DFT results

HSE12s run on RuV2 [I4/mmm] (remark: without LO-TO splitting) finished: highest Γ-point phonon frequency = 406 cm^-1
MACE-MPA-0 (machine-learned potential) run on Ga2Fe6N [Fm-3m] (remark: without LO-TO splitting) finished: highest Γ-point phonon frequency = 477 cm^-1